RPBE predicts that pseudomorphic Pd on Al(110) (remark: the same calculation in r2SCAN+rVV10 missed its lab check on wetting) has an average energy per atom to desorb the whole first monolayer as free atoms of 4.52 eV and an energy of the substrate-capped first monolayer relative to the uncapped overlayer, per film atom of 0.06 eV.
r2SCAN ΔSCF predicts that an In atom (with a share of the trapped electrons; neighbours O at 2.08, 2.27 and 2.52 Å; nearest metal Ga at 2.68 Å; 3.38 Å from the defect) at an O vacancy holding one H (charge -1; as H on metal; the missing O was bonded to 2 In, 1 Ga and 1 Zn; nearest metals Zn at 1.9 Å, Ga at 2.0 Å, In at 2.6 Å, In at 2.8 Å and Ga at 3.2 Å) in amorphous InGaZnO4 of low density (5.53 g/cm³) (remark: not checked against measurements; a learned potential made the glass; metals trap two of the electrons, and in HSE06 such forms are almost never as stable as charge +1; without the cell's charged background, about 0.2 eV higher per unit of positive charge) has a ΔE$_B$(In 3d) with respect to the pristine-film In average of -0.35 eV.
transition-state theory on ωB97M-V//r2SCAN+rVV10 with a CCSD(T) cluster correction predicts that the reaction PH3(g) + H* → PH2* + H2(g) (exchange with a surface group; the two bonds swap partners) at a surface Si atom that is rebonded to a step on H-covered Si(001)-2×1 with rebonded SB steps (4.73 nm² cell) (remark: not checked against measurements) has a log10 of the reaction rate per free site in s⁻¹ from the gas at 1 Torr and 400 °C of -14.2, a log10 of the reaction rate per free site in s⁻¹ from the gas at 1 Torr and 600 °C of -10.2, a log10 of the reaction rate per free site in s⁻¹ from the gas at 1 Torr and 800 °C of -7.6, a log10 of the reaction rate per free site in s⁻¹ from the gas at 1 Torr and 1000 °C of -5.8, a log k (base 10, s⁻¹) referenced to the adsorbed state, T = 400 °C of -6.8 and a log k (base 10, s⁻¹) referenced to the adsorbed state, T = 600 °C of -2.5.
HSE06 gives monoclinic (P21/c) Hf0.5Zr0.5O2 with Sn on 12.5% of the cation sites (stress-free, one quasi-random Hf14Zr14Sn4O64 cell) (remark: not checked against measurements) a computed bandgap (counting any defect levels) of 5.20 eV.
HSE06 gives F in an interstitial position in monoclinic zirconia (space group P2$_1$/c) (M$_{tot}$ = 2 μ_B at q = +1, M$_{tot}$ = 1 μ_B at q = 0, metastable state at q = 0) (remark: the same atoms are lower as another defect; the host itself traps this carrier about as well) an ε(+1/0) − E$_v$ of 0.68 eV and an E$_c$ − ε(+1/0) of 4.61 eV.
r2SCAN+rVV10//rev-vdW-DF2 gives atomic H adsorbed on Al/Ni-terminated NiAl(110) precovered with 3.2 I per nm² (0.94 nm² cell) (remark: the same calculation in rev-vdW-DF2 missed its lab check on clean surfaces) a formation energy relative to H$_2$(g) of -0.45 eV and a change in adsorption energy relative to the clean surface (positive = weaker binding) of 0.00 eV.
rev-vdW-DF2 gives *SiBrI$_3$ → *SiI$_3$ + *Br on t-WSi$_2$(112) (tetragonal phase, Si-terminated) (remark: this method missed its lab check; the barrier may be far too high, as the path may not begin at the reactant's lowest pose; the saddle is mainly another motion than the bond's breaking; further bonds break past the saddle) a TS energy vs. gas-phase reactant of -1.21 eV.
PBE0-D3(BJ)/SMD//B3LYP-D4 gives the Ge–F bond-breaking reaction of Ge(OH)$_3$-F with water in the aqueous phase (associative pathway in pure water, 3 extra explicit H2O) (remark: this method missed its lab check; the change with temperature is unreliable) a log10 of the pseudo-first-order Eyring rate constant per bond in s⁻¹ at 80 °C in pure water of 6.0 and a log10 of the pseudo-first-order Eyring rate constant per bond in s⁻¹ at 160 °C in pure water of 5.7.